Computed values

At the PBEsol level, LiGaSeS [#24] shows a hole effective mass (harmonic mean over directions) of 0.513 m₀, a shear modulus (VRH average) of 19.53 GPa, an aggregate Young's modulus Y (VRH) of 50.80 GPa, a highest Γ-point phonon frequency of the simulation cell of 371.9 cm^-1, a ΔE_mix vs. I-42d LiGaS2 and I-42d LiGaSe2 of 3.858 meV atom⁻¹ and a ν_H of 0.300.
At the AM05+SOC level, FrScTe2 [#194] shows a hole effective mass (harmonic mean over directions) of 0.291 m₀.
At the r²SCAN level, Sr2MgBi2 [#36] shows a hole effective mass (harmonic mean over directions) of 0.221 m₀.
At the r²SCAN level, GaAl4As2N3 [C2] shows a hole effective mass (harmonic mean over directions) of 1.201 m₀.